DFT results

Si-N cleavage reaction in the SiN_x wet etch by aqueous H3PO4 (model cluster Si(NH2)F2-NHSiH3), 3 additional explicit H₂O, etchant at 1 mol L⁻¹, associative reaction path by ωB97M-V/SMD//B3LYP-D4 (remark: this method missed its lab check) → electronic energy of the fourth transition state relative to the separated reactants (2 H transfers) -137.9 kJ/mol, electronic energy of INT4 (adduct) relative to the separated reactants -159.8 kJ/mol, electronic energy of TS5 (Si–N bond cleavage) relative to the separated reactants -103.8 kJ/mol, ΔEel(separated reactants → product complex) -145.9 kJ/mol
nitrided SiO2/Si(110), mean line of the regular Si atoms inside the amorphous SiO2 in a stack by PBEsol on HSE06 geometries (remark: one small model of the interface; the frozen core made Si's shifts 12% too large in test molecules) → standard deviation of the initial-state Si 2p core-level shift across atoms 0.15 eV
orthorhombic Rh1 Si1 (Pnma, orthorhombic), migration of a lattice Si atom into a neighboring V_Si site, jump distance 3.62 Å, fractional displacement (0.13, -0.5, -0.5) by RPBE (remark: not checked against measurements) → saddle-point energy relative to the initial state 1.57 eV
H in place of O at the 180° domain wall on (010) in polar orthorhombic (Pca21) Hf0.5Zr0.5O2, with the tetragonal pattern reversed and the polar layers in register, which is locally Pbca, cations ordered in planes that alternate along c, charge +1, defect at (0.25, 0.75, 0.25) of the non-polar parent's cell, 3-fold O site, one defect per 53 Å² of wall by r²SCAN+rVV10 → min. H bond length (most stable DW site) 2.10 Å, H Bader charge at the energetically favored wall site -0.65 e, smallest H bond length, lower-energy domain 2.10 Å, net atomic charge of H from Bader analysis, preferred domain -0.65 e